{"formula": "Sr2Ca2SnPb3Te8", "sg": "C2/m", "xc": "r2SCAN", "hole mass (harmonic mean over directions) [m_e]": 0.319, "energy of mixing from SrCaSn2Te4 and SrCaPb2Te4 in the P2/m structure [meV/atom]": -0.922}
{"formula": "NaSc2NbN4", "sg": "Fmm2", "xc": "HSE06", "hole mass (harmonic mean over directions) [m_e]": 1.588}
{"formula": "Ag2CdSiS2Te2", "sg": "Fmm2", "xc": "r2SCAN", "hole mass (harmonic mean over directions) [m_e]": 0.502}
{"formula": "SrCaAg4Ge2S8", "sg": "P222", "xc": "r2SCAN", "hole mass (harmonic mean over directions) [m_e]": 0.419, "median energy of the optical transitions [eV]": 5.763, "energy of mixing from SrAg2GeS4 and CaAg2GeS4 in the I222 structure [meV/atom]": 2.590}
{"formula": "K4NaLiB2P4", "sg": "Cm", "xc": "PBEsol", "hole mass (harmonic mean over directions) [m_e]": 1.068, "shear modulus (Hill average) [GPa]": 10.17, "Young's modulus (Hill average) [GPa]": 26.55, "highest zone-centre vibration of the computed cell [cm⁻¹]": 1134, "energy of mixing from K2NaBP2 and K2LiBP2 in the C2/m structure [meV/atom]": 4.631, "Poisson's ratio (Hill average)": 0.306}
{"formula": "KTlSe3", "sg": "Cmc2_1", "xc": "r2SCAN+SOC", "hole mass (harmonic mean over directions) [m_e]": 1.011}
{"formula": "scandium niobate", "sg": "C2/c", "xc": "vdW-DF2", "remark": "doubtful", "hole mass (harmonic mean over directions) [m_e]": 2.432}
{"formula": "LiCuHPS4", "sg": "P1", "xc": "LDA", "remark": "doubtful", "hole mass (harmonic mean over directions) [m_e]": 1.360}